Within HSE06, a (001)-oriented slab of GaSc2Sn3 (about 8 Å thick (on the ordered crystal's own axes), with Zn for the outermost Sn) is found to have an E_vac − E_F of 3.17 eV. A (10-10) film of Ti4Ir3 (about 13 Å thick, with Zr for the outermost Ti) was studied in HISS, where its E_vac − E_F equals 3.35 eV. Within r²SCAN+rVV10, the (100) facet of Co8Pt3 (C2/m, no. 12) (7.8 Å film) is found to have an E_vac − E_F of 4.65 eV. Within HSE06, the (110) facet of AuV8 (I4/mmm, no. 139) (12.5 Å film) is found to have an E_vac − E_F of 4.63 eV. A (11-20)-oriented slab of Ag3Pt (about 8 Å thick ({110} on the underlying cubic axes)) was studied in MS1, where its E_vac − E_F equals 4.25 eV. Within r²SCAN-L, the (100) facet of CaGaGeRh2 (P4/nmm, no. 129) (8.3 Å film) is found to have an E_vac − E_F of 3.89 eV. Within r²SCAN, the (001) facet of C4Hf5N (I4/m, no. 87) (4.6 Å film) is found to have an E_vac − E_F of 2.69 eV. Within optB88-vdW, a (100)-oriented slab of ordered Hf0.5Zr0.5SnS4 (about 12 Å thick, with Te for the outermost S) is found to have an E_vac − E_F of 5.27 eV. A 2D sheet of β-technetium trichloride (3 layers) was studied in LDA, where its E_vac − E_F equals 5.45 eV. Within PBEsol, the (111) surface of Sc2Ni6B (Fm-3m) (4.3 Å film) is found to have an E_vac − E_F of 4.35 eV. Within HSE06, the (100) facet of vanadium phosphide (VP) (I41md, no. 109) (14.1 Å film) is found to have an E_vac − E_F of 4.50 eV. Within PBEsol, the (10-10) surface of Ti3In3Al2 (P-62m) (6.4 Å film) is found to have an E_vac − E_F of 3.86 eV. Within LDA, the (11-20) surface of CuGePSe (R3m) (13.4 Å film) is found to have an E_vac − E_F of 4.89 eV. Within PBEsol+D3(BJ), the (100) facet of IrSi3U (I4mm, no. 107) (4.1 Å film) is found to have an E_vac − E_F of 4.52 eV. The (10-10) facet of AuNbSe2 (P63/mmc, no. 194) (8.9 Å film) was studied in r²SCAN, where its E_vac − E_F equals 4.32 eV. Within HSEsol+SOC, the (100) surface of NbAu (Cmme) (3.6 Å film) is found to have an E_vac − E_F of 4.31 eV. Within PBEsol, a (001)-oriented slab of Nb3Ti3Zr (about 15 Å thick (on the ordered crystal's own axes)) is found to have an E_vac − E_F of 3.41 eV. A (100) film of MnAl (about 8 Å thick (on the ordered crystal's own axes), with In for the outermost Al) was studied in r²SCAN (remark: doubtful), where its E_vac − E_F equals 4.28 eV. Within SOGGA, the (010) facet of Al5HfRh6 (Cmmm, no. 65) (6.3 Å film) is found to have an E_vac − E_F of 4.82 eV. A (001)-oriented slab of CoGa2Ti (about 9 Å thick (on the ordered crystal's own axes)) was studied in PBEsol, where its E_vac − E_F equals 4.33 eV. The (110) surface of Fe5Co4Pd (P4/m) (9.0 Å film) was studied in HSE06, where its E_vac − E_F equals 3.87 eV. The (110) facet of AgSr2 (C2/m, no. 12) (12.0 Å film) was studied in mTASK, where its E_vac − E_F equals 1.89 eV. A (0001) film of Ti4In3 (about 12 Å thick ({0001} on the underlying hexagonal axes), with Zn for the outermost In) was studied in HSE06, where its E_vac − E_F equals 4.01 eV. The (010) facet of TiZn6Zr5 (Cmmm, no. 65) (13.8 Å film) was studied in HSE06, where its E_vac − E_F equals 3.96 eV.